First-principles data

Q: What does r²SCAN with HSE06 band edges give for Nb_Ti in cubic strontium titanate (in the growth that favours it most) (remark: further charges may be stable; The perfect crystal gains by a distortion that a defect or a carrier set off in another calculation, so it is probably unstable at 0 K, and these numbers are for the undistorted form)?
A: The defect formation energy at the valence band maximum (q = +1) is -3.18 eV and the defect formation energy at the valence band maximum (q = 0) is 0.15 eV.

Q: What does r²SCAN with HSE06 band edges give for Al_Sn in BaSnF₆ (barium hexafluorostannate) (R3̄) (in the growth that favours it most) (remark: further charges may be stable)?
A: The defect formation energy at the valence band maximum (q = 0) is 0.70 eV.

Task: estimate the r²SCAN with HSE06 band edges result for Ta_Ge in GeTa₂O₆ (Cc) (in the growth that favours it most).
Answer: defect formation energy at the valence band maximum (q = +2) -0.23 eV

Q: What does r²SCAN with HSE06 band edges give for B_O in bixbyite indium oxide (Ia3̄) (in the growth that favours it most) (remark: further charges may be stable)?
A: The defect formation energy at the valence band maximum (q = +2) is -2.58 eV, the defect formation energy at the valence band maximum (q = +1) is -0.08 eV and the defect formation energy at the valence band maximum (q = 0) is 2.49 eV.